DFT results

TASK predicts that a Si dangling bond (backed by three N) near the interface of SiO2 on Si3N4 (model 2) (5.4 Å into the a-Si3N4 from interface 1) (remark: one site in one model; a metastable level in HSE06; the defect moves or rebonds away from this site; the same calculation in HSE06 missed its lab check) has an ε(0/-1) − E_VBM, a-Si3N4 of 0.77 eV.